{"compound": "TiTaNb2N4", "space_group": "P4mm", "system": "(110) surface, 6.5 Å film", "method": "DFT (PBEsol)", "computed energy gap [eV]": 0.0}